{"compound": "Mn₂Ni", "space_group": "Pnma, #62", "method": "r²SCAN", "signed spin polarisation of the current (majority +, minority −) [%]": 0.00, "smallest principal plasma frequency [eV]": 1.53, "ħω_p (largest principal component) [eV]": 1.76, "ρλ product [10⁻¹⁶ Ω m²]": 39.4, "best-axis resistivity scaling figure of merit ρ0 × λ [10⁻¹⁶ Ω m²]": 33.4, "resistivity–mean free path product along the least favorable axis [10⁻¹⁶ Ω m²]": 43.3}